Crystal	Symmetry	System	Method	Result
MoP	P-6m2, #187	+0.5% biaxial strain in the (0001) plane	PBEsol+DMFT	maximum PM-phase persistent d-shell moment 0.091 μ_B; maximum instantaneous local moment of a d shell 1.718 μ_B; QP mass enhancement 1.093
Rh5Ni	P4/mmm	-	HSE06	computed bandgap energy 0.00 eV